Simulation summary

formula  case  theory  remark  mean nearest-neighbor distance of Bi [Å]  displacement of Bi from the lattice site [Å]  mean nearest-neighbor distance of the replaced atom in the undoped host [Å]  mean linear lattice strain if the cell were freed [%]  linear lattice strain per dopant density [Å³]  theoretical change in the band gap from the dopants' lattice strain alone [eV]
In2O3 (Ia-3) with Bi on 6.25% of the In sites (1.9×10²¹ cm⁻³)  periodic array of neutral dopants, site beside 6 O, at the undoped r2SCAN lattice, site symmetry -3  r²SCAN  not checked against measurements; another form is close in energy, and other methods may prefer it  2.324  0.00  2.183  0.599  3.14  -0.102